{"compound": "bare monoclinic HfO2(-111)", "system": "reaction SiH2(NEt2)2 → SiH2(NEt2)* + NEt2* (dissociative adsorption), 1.31 nm² cell", "method": "r²SCAN+rVV10", "change in activation energy on including ZPE, with the adsorbed state as the initial state [eV]": -0.03, "ZPE correction to the transition state energy, referenced to the separated reactants [eV]": 0.00, "ΔE_ZPE of adsorption, prior to reaction [eV]": 0.03, "ZPE correction to the reaction energy, separated reactants → product [eV]": 0.01}
{"compound": "(2×1) Si(100) with one chlorine atom chemisorbed on each atom of the surface dimers", "system": "etch step (*O)2(*SiCl)SiCl → the surface without it + SiCl2(g) (SiCl2 leaving, with its neighbour's Cl; O inserted in two of its back bonds), 1.18 nm² surface cell", "method": "r²SCAN+rVV10", "remark": "its electronic state is in doubt; other bonds change too; the saddle covers only part of the step", "zero-point vibrational energy correction to the barrier [eV]": -0.06}
{"compound": "adsorbate-free AlAs(110)", "system": "reaction Mg (adatom) + Al (top layer) → Mg (top layer) + Al (adatom) (an adatom's exchange into the top layer), 1.36 nm² surface cell", "method": "r²SCAN+rVV10", "ZPE contribution to the activation energy [eV]": -0.02}
{"compound": "clean cobalt (0001) surface", "system": "reaction Co(C5H5)(CO)* → Co(C5H5)* + CO* (further dissociation; following CoCp(CO)2 → Co(C5H5)(CO)* + CO*; the grafted Co is bonded to four Co of the surface), 0.84 nm² surface cell", "method": "r²SCAN+rVV10", "ZPE contribution to the activation energy [eV]": -0.02, "zero-point energy correction to the reaction energy [eV]": -0.03}